Simulation summary

- LaMn2Rh3 [P6/mmm], neutral lanthanum-on-manganese antisite defect (La_Mn), 36 atoms/cell: r²SCAN mean outward displacement of first-shell atoms from the defect site 0.088 Å, largest host-atom relaxation distance 0.122 Å
- WRh3 [C2/m], neutral rhodium vacancy (V_Rh) (site 2 of 3), 32 atoms/cell: HSE DOS within ~0.4 eV of EF 0.504 states/eV per atom
- LiZrMn2Se6 [P-3m1], neutral Se vacancy (next to 3 Mn), 30-atom cell, from the pure elements: HSE (remark: doubtful: it includes the strain energy of another functional's geometry) defect formation energy 0.1 eV
- AgInSeTe [R3m], (11-20) facet, 6.7 Å thick film: r²SCAN surface energy per unit area 0.2 J/m²
- Hf2CoAu [P21/m]: HSE (remark: doubtful: it includes the strain energy of another functional's geometry) formation enthalpy -0.3 eV atom⁻¹
- triuranium silicide [I4/mcm], (101) facet, 7.3 Å thick film: HSE03 DOS within ~0.2 eV of EF 1.476 states/eV per atom
- Zr4TaNb4V3N4 [I4mm]: GGA-PBEsol theoretical band gap Eg 0.0 eV
- InAl4PSb4 [I-4], (100) facet, 19.2 Å thick film: r²SCAN+D3(BJ) theoretical direct gap Eg,dir 0.909 eV